Simulation summary

crystal & symmetry & system & theory & remark & result \\
\hline
a-SiOC (9 at.% C, H-free, Si$_{42}$C$_{10}$O$_{64}$ supercell) & - & reaction Si-C + NH3 → Si-NH2 + H-C of one molecule with one Si-C bond, at one 1.96 Å bond picked for a low product, with the attacked Si bonded to 3 O and 1 C, and the leaving C to 4 Si at angles of 105°, 106° and 127° to the bond, at the transition state & r2SCAN+rVV10 & the glass is a bond-switching model; the highest of 3 saddles; a higher saddle may lie on the way & imaginary frequency ν‡ with the rest of the glass network frozen 394 cm⁻¹; Si–C distance (attacked atom to leaving atom) 3.15 Å; distance between the attacked Si and the N of the molecule 1.74 Å; N(molecule)–H(transferred) distance 1.16 Å; C···H distance (leaving atom to transferred atom) 1.85 Å \\
amorphous form of Ga$_{2}$O$_{3}$ & - & O atom (bonded to 3 Ga at 1.83 to 2.01 Å), non-defective cell, melt-quench realization 2 & HSE06 on r2SCAN geometries & such values missed their lab check; a learned potential made the glass & ¹⁷O quadrupolar coupling constant C_Q 5.53 MHz \\
an isolated pair of neutral Ge and W atoms & - & lowest electronic state found, the interaction energy over the bare nuclei's repulsion & scalar-relativistic r2SCAN & not checked against measurements; lacks spin-orbit coupling, which matters here & ratio of the interatomic potential to the unscreened nuclear Coulomb repulsion at 1 Å 0.00522; ratio of the interatomic potential to the unscreened nuclear Coulomb repulsion at 1.1 Å 0.00362; ratio of the interatomic potential to the unscreened nuclear Coulomb repulsion at 1.2 Å 0.00251; ratio of the interatomic potential to the unscreened nuclear Coulomb repulsion at 1.3 Å 0.00174; ratio of the interatomic potential to the unscreened nuclear Coulomb repulsion at 1.4 Å 0.00116; ratio of the interatomic potential to the unscreened nuclear Coulomb repulsion at 1.5 Å 0.000751 \\
methylated amorphous SiO2 (a model of SiOCH), with 2.8 Si-CH3 and 1.4 OH per nm² & - & reaction Si(nBu)(OH)3 → C4H11O3Si* + H* (by O-H scission, opening one of the surface's Si-O bonds; Si(nBu)(OH)3 = butyltrihydroxysilane), 1.45 nm² cell & r2SCAN+rVV10 & not checked against measurements; one patch of a glass that a learned potential made; the slab may have a lower form & reaction energy from the separated reactants to the adsorbed products -1.52 eV \\
bare β-Si3N4(0001) & - & C atom (in C9H24HfN3; bonded to 3 H, C and Hf) of the adsorbed product of the step Hf(NEtMe)4 → Hf(NEtMe)3* + NEtMe*, coverage 0.67 per nm² & r2SCAN on r2SCAN+rVV10 geometries & the surface is metastable, as it has a lower form; the product may have lower forms & Bader charge on C in the ground state -0.21 e; Bader charge of C with the core hole (hole charge included) -1.20 e; increase in the adsorbate's Bader electron population with the core hole (an overestimate of the charge transfer) 0.16 \\
clean Si(111)-2×2 with adatoms & - & band of the bend of SiH bonded to four Si (2 modes per cell) at the reacting site after the step SiH4(g) → SiH3* + H* (at an adatom and the nearest rest atom (bare Si and bare Si)), computational cell 1.5 nm² in area & rev-vdW-DF2 & the product may have lower forms & intensity-weighted ⟨ν̃_harm⟩ 543 cm⁻¹ \\
amorphous multicomponent oxide with In, Ga and Zn cations in a mole ratio of 1:3:6 & - & Zn atom (bonded to 3 O; to 4 O without the defect; 2.52 Å from the defect) at an O vacancy (charge 0; the missing O was bonded to 1 Ga and 3 Zn; nearest metals Ga at 1.6 Å, Zn at 1.6 Å, Zn at 1.9 Å, Zn at 2.5 Å and Zn at 3.3 Å) & LAK on r2SCAN geometries & such values missed their lab check; a learned potential made the glass & ⁶⁷Zn quadrupole coupling constant (C_Q) 49.8 MHz \\
a-InGaO (In:Ga = 1:2) & - & O atom (neighbours Ga at 1.89 Å (which has 4 O), Ga at 1.90 Å (5 O), In at 2.11 Å (5 O); 2.44 Å from the defect) at interstitial H (charge 0; as H on metal; nearest metals Ga at 2.1 Å, Ga at 2.5 Å, In at 2.5 Å, Ga at 2.6 Å and Ga at 3.1 Å) & DFT (r2SCAN) & a learned potential made the glass; this form is never the stable one in HSE06 & Fermi contact coupling A$_{iso}$ of ¹⁷O -22.8 MHz; ¹⁷O hyperfine principal value (smallest in magnitude) -10.3 MHz; intermediate-magnitude ¹⁷O A-tensor principal component -10.9 MHz; largest-magnitude principal value of the ¹⁷O hyperfine tensor -47.3 MHz \\
gas-phase reaction SnBr4 + H2S → SnBr3(SH) + HBr & - & - & r2SCAN-D4//PBE0-D3(BJ) & not checked against measurements; the barrier from the reactants' complex may be much higher & one-step barrier height in enthalpy at 298 K with respect to the free reactants 61.8 kJ mol⁻¹ \\
gaseous NiCl2(NMe3) & - & - & ωB97M-V//PBE0-D3(BJ) & - & ground-state spin multiplicity (2S+1) 3 \\
PbRh & P6/mmm & - & LAK & not checked against measurements; the lattice has imaginary phonons at 295 K in one or more functionals & (ρ₀λ)_a, constant mean free path 47.7 ×10⁻¹⁶ Ω m²; resistivity–mean free path product for transport along c, constant-λ approximation 6.57 ×10⁻¹⁶ Ω m²; orientation-averaged ρ₀λ figure of merit in the constant-mean-free-path approximation 15.5 ×10⁻¹⁶ Ω m² \\
second intermediate in the aqueous cleavage of the Si-Si bond of Si(OSiH3)3-SiH3 (a cluster model of silicon under its native oxide) by HF & - & 3 further explicit waters, etchant at 1 mol/L, associative path; at this point: with the bond broken and a new group on the center & ωB97M-V/SMD//B3LYP-D4 & - & Wiberg bond order (WBO) of the silicon–silicon bond to the leaving group 0.04; IAO-derived charge of the silicon center 1.99 e; charge of the departing Si atom in the intrinsic atomic orbital basis -0.27 e; Wiberg bond order of the new Si–F bond 0.62 \\
isolated neutral Ca–Au atom pair & - & unrestricted formalism, lowest electronic state obtained & scalar-relativistic r2SCAN & - & mean-square total spin ⟨S²⟩ at a distance of 2.2 Å 0.75 \\
gas-phase dissociation ZrCl4(NHMe2) → ZrCl4 + HNMe2 & - & - & PBE0-D3(BJ)//ωB97X-D3(BJ) & not checked against measurements & BDE(0 K) 1.06 eV \\
gas-phase reaction SiH3(nBu) → SiH4 + C4H8 & - & C4H8: 1-butene & CCSD(T)//PBE0-D3(BJ) & not checked against measurements & ΔrH(298 K) 110.5 kJ mol⁻¹ \\
Si-Ge cleavage by aqueous HF/CH3COOH in a Si(GeH$_{3}$)(OH)$_{2}$-GeH$_{3}$ cluster representing SiGe & - & 3 additional explicit water molecules, 1 M preassociated etchant, associative pathway & r2SCAN-D4/SMD//B3LYP-D4 & this method missed its lab check & ΔG of the product complex vs. separated reactants (25 °C) -92.9 kJ mol⁻¹ \\